Crystal  Symmetry  Case  Method  Remark  Result
Ru2Al3  #139  vacancy-assisted Y migration, on Al's site, paired with a vacancy of Al, rich limits set by the pure elements or spontaneous vacancies, ignoring other compounds  RPBE on r2SCAN geometries  the same calculation in r2SCAN missed its lab check; an upper bound; diffusion in real samples may be far faster  Q with thermal equilibrium vacancies (Ru-rich limit) 3.01 eV; Q with thermal equilibrium vacancies (Al-rich limit) 4.13 eV
non-crystalline GeS2  -  reaction Ge-S + H2S → Ge-SH + H-S of one molecule with one Ge-S bond, at one 2.26 Å bond picked as typical, with the attacked Ge bonded to 4 S, and the leaving S to 2 Ge at an angle of 82° to the bond, at the transition state  r2SCAN+rVV10  a learned potential made the glass  wavenumber of the imaginary mode with the remaining glass immobilised 129 cm-1; d(Ge–S) between the attacked and leaving atoms 2.91 Å; internuclear distance r between the attacked germanium and the sulfur of the attacking molecule 2.36 Å; internuclear distance r from the transferred H to the S of the attacking molecule 1.39 Å; distance d(S–H) between the leaving and transferred atoms 2.11 Å
W-site B in amorphous W50Si20N30  -  mean over sites  RPBE on r2SCAN geometries  not checked against measurements; a learned potential made the glass; the glass settled further at some sites  energy of substitution with B and W chemical potentials taken from the bulk elements 0.43 eV
the reaction CHCHCCH(O)CH2CH2CC* → CCHCCH(O)CH2CH2CC* + H* on Ir(100)  -  -  rev-vdW-DF2  this method missed its lab check  E_TS − E_IS, with the adsorbed reactant as initial state 1.04 eV
V2AlC  P63/mmc  Ni migration by the vacancy mechanism, on Al's site, paired with a vacancy of Al  PBEsol on r2SCAN geometries  not checked against measurements; activation energies built on it missed their lab check  in-plane migration barrier, (001) plane 0.87 eV; highest transition-state energy among the impurity hops, referenced to the ground-state impurity–vacancy complex 0.87 eV
hydroxylated α-cristobalite SiO2(101) (single silanols, 4.9 OH/nm²)  -  band of the Si-O stretch of OH bonded to Si (the higher in wavenumber of 2 such; one mode per cell) at the reacting site after the step O-Ru(EtCp)* + N2H4 → O-Ru(NHNH2)* + EtCpH (earlier: Ru(EtCp)(dmpd) binds at O-H and loses dmpd as Hdmpd; dmpd = 2,4-dimethylpentadienyl), 1.6 nm² cell  r2SCAN+rVV10  not checked against measurements; the product may have lower forms  integrated IR absorption intensity per cell, polarised along the surface normal 41 km/mol
6-cation-layer free-standing (001) slab of α-PbO2-structured TiO2 (Pbcn)  -  indexed on a 4.5 × 5.5 × 4.9 Å cell, 2×1 cell, with 2 HF taken up on each face per 50 Å² cell  r2SCAN on r2SCAN+rVV10 geometries  not checked against measurements; these methods wrongly put other TiO2 phases below rutile  relative energy (bulk P42/mnm rutile plus free HF at 0 K taken as zero) 8.2 meV per cation; ΔE_bulk of the parent crystal vs. rutile (P42/mnm) -19.5 meV per cation
Zr substituting for Ni at the Σ5 (210)[001] symmetric tilt grain boundary in CsCl-type NiAl  -  one Zr atom per 0.37 nm² of boundary, pulled along its normal at 0 K with the lateral lattice held, 88-site bicrystal 5.7 Å across at its narrowest with boundaries 14 Å apart  RPBE  not checked against measurements; the boundary with Zr gave way in part first, so it may depend much on the loading steps  segregation-induced change in ideal GB tensile strength relative to the clean GB -25.3 %
interstitial Si near the interface of Si4O5N2 on Si(001)  -  0.3 Å into the amorphous Si4O5N2 from interface 1, bonded to 1 N + 3 Si at charge +2, bonded to 1 O + 2 Si at charge -2, Fermi level at the VBM of Si, against Si  HSE  one site in one model; includes a wider rearrangement of the stack; the defect moves or rebonds away from this site; not checked against measurements  defect formation energy in charge state -2 4.86 eV
C dangling bond (three Si back-bonds) near the nitrided SiO2/4H-SiC(0001) and (000-1) interfaces  -  0.9 Å into the 4H-SiC from interface 2, the C face, (000-1), of 4H-SiC against nitrided SiO2, total charge 0, reaction: C-H + H′2 → C-H′ + HH′  HISS + transition-state theory with a kT/h prefactor  one path at one site in one model; the same calculation in HSE06 missed its lab check  log10(k_f/s⁻¹) with zero-point energy correction at 125 °C -20.0; log10(k_f/s⁻¹) with zero-point energy correction at 400 °C -6.3; log10 of the ZPE-corrected reverse rate constant in s⁻¹ at 125 °C -20.1; log10 of the ZPE-corrected reverse rate constant in s⁻¹ at 400 °C -6.4
cubic SrTiO3 (Pm-3m) doped with Cl on 2.08% of the O sites (1.0×10²¹ cm⁻³)  -  periodic array of neutral dopants, at the undoped r2SCAN lattice, no spin-orbit coupling  HSE06 on r2SCAN geometries  this method missed its lab check; forms that distort the whole host were lower  calculated change in E_g on adding as many electrons to the undoped host in jellium 0.056 eV; m*_e,opt of the undoped host at matched carrier density with jellium compensation 0.682 m₀; unscreened ω_p of the jellium-compensated pristine host at equal electron concentration 1.46 eV
GaEt3 adsorbed on Ge(100)-(2×1), with one Cl on each dimer atom  -  coverage 0.78 per nm², intact  ωB97M-V//r2SCAN+rVV10  not checked against measurements; at best metastable, as a reacted form is lower in r2SCAN+rVV10  E_ad (negative values indicate attraction to the surface) -0.58 eV
F-decorated N vacancy near the interface of Al0.25Ga0.75N grown pseudomorphically on GaN(0001)  -  1.0 Å into the Al0.25Ga0.75N from interface 1, the Ga face, (0001), of GaN against Al0.25Ga0.75N  HSE  one site in one model; this method missed its lab check  isotropic 69Ga hyperfine parameter at the most spin-polarized atom in charge state +1 1822.6 MHz
N on O's site near the interface of amorphous HfO2 on amorphous InGa3Zn2O8  -  1.5 Å into the amorphous InGa3Zn2O8 from interface 1, at a site bonded to 2 Ga + 1 Hf, Fermi level at the VBM of amorphous InGa3Zn2O8, against N2 molecules and O2 molecules  r²SCAN  one site in one model; not checked against measurements  defect formation energy in charge state 0 4.77 eV; defect formation energy in charge state -1 5.95 eV
reaction Mo(CH2CHCH2)Cp(CO)2* → Mo(CH2CHCH)Cp(CO)2* + H* on Mo(110) precovered with 4.6 NH per nm²  -  1.75 nm² cell  harmonic transition-state theory on optB88-vdW//rev-vdW-DF2  the same calculation in rev-vdW-DF2 missed its lab check on clean surfaces' barriers; the barrier may be too high, as the path starts above the reactants' lowest state; may be too fast, as any rise to the separated fragments isn't counted  log10(k_1/s⁻¹), forward step, T = 200 °C 1.6; log10(k_1/s⁻¹), forward step, T = 300 °C 3.7; log10(k_1/s⁻¹), forward step, T = 400 °C 5.1; log₁₀ of the reaction probability per gas-surface collision at 300 °C, without blocking by the layer 0.0
aqueous SiF3-OSi(OH)F2 + HF2⁻ reaction (Si–O cleavage, SiO2 cluster model)  -  3 further explicit waters, etchant at 1 mol/L, associative path  B3LYP-D4/C-PCM  this method missed its lab check  ΔG at 25 °C from the lower to the upper of the two points defining the ωB97M-V barrier 22.6 kJ mol⁻¹
the reactant complex of the gas-phase oxidative addition IrCl3 + H2O → IrH(OH)Cl3  -  triplet  PBE0-D3(BJ)//ωB97X-D3(BJ)  not checked against measurements; strong spin-orbit coupling is left out  relative enthalpy at 298 K (vs. separated reactants) -102.4 kJ mol⁻¹
pristine Pt(111)  -  ordered monolayer of the phosphonic acid C2H7O3P (R-PO(OH)2 → RPO3H* + ½ H2, R = ethyl), 4.28 molecules per nm², 2 per cell  r2SCAN+rVV10 on rev-vdW-DF2 geometries  not checked against measurements  energy change per molecule on reaction of the gas with the uncoated surface (negative if energy is released) -1.14 eV; work function of the bare surface 5.84 eV
zirconium orthosilicate (ZrSiO4)  #141  Ca(Si) defect  HSE  this charge state isn't settled  r_min(Ca–O), charge state q = 0 2.07 Å; off-center displacement of Ca (charge state 0) 0.70 Å; r_min(Ca–O), charge state q = -2 2.02 Å; off-center displacement of Ca (charge state -2) 0.68 Å
OsSi  Pm-3m  free-standing 1.87 nm thick (110) film, 9 atomic layers, 300 K, current along [1-10]  r²SCAN  not checked against measurements  ballistic-limit G/W 10.9 G₀/nm; specific ballistic conductance G_b/A 0.449 ×10¹⁵ S/m²; area-normalized ballistic conductance relative to bulk 0.983; conductivity relative to bulk at the same constant relaxation time 0.618
gaseous BH2(iPr)  -  name: isopropylborane  G0W0@ωB97X-D3(BJ)//ωB97X-D3(BJ)  -  binding energy of occupied level 1 counted down from the HOMO, degenerate levels counted once 11.1 eV; binding energy of occupied level 2 counted down from the HOMO, degenerate levels counted once 11.8 eV; binding energy of occupied level 3 counted down from the HOMO, degenerate levels counted once 12.6 eV; binding energy of occupied level 4 counted down from the HOMO, degenerate levels counted once 13.8 eV; binding energy of occupied level 5 counted down from the HOMO, degenerate levels counted once 14.7 eV; binding energy of occupied level 6 counted down from the HOMO, degenerate levels counted once 15.6 eV
IrAl  #221  N atoms randomly occupying interstitial sites, 6.1 per 100 lattice sites, begun on the site that a learned potential chose  GGA-PBEsol  the interstitials may not be on their most stable site; many interstitials left their starting site  ΔE/interstitial, DFT-search starting site minus original starting site -0.08 eV
α-quartz germanium oxide  #152  Ag(Ge) defect  DD-RSH-CAM  -  r_min(Ag–O), charge state q = +1 1.97 Å; off-center displacement of Ag (charge state +1) 1.61 Å; r_min(Ag–O), charge state q = 0 1.94 Å; off-center displacement of Ag (charge state 0) 1.03 Å; r_min(Ag–O), charge state q = -1 1.98 Å; off-center displacement of Ag (charge state -1) 0.61 Å
α-beryllia  -  Li(Be)–H(i) pair, charge 0  r²SCAN  such values missed their lab check, which had only other elements; functionals differ on Be's initial-state shifts  initial-state Be 1s core-level binding energy shift relative to pristine bulk, averaged over 2 atoms at 2.8 Å from the defect center (highest value among 3 inequivalent site types at that distance) 0.28 eV